Q: What does MACE-MPA-0 (machine-learned potential) give for a neutral vacancy on the O sublattice (V_{O}) (site 2 of 5) in GeO₅Sn₃ [P2₁, No. 4] (36-atom supercell, referenced to the pure elements)?
A: The formation energy is 3.5 eV.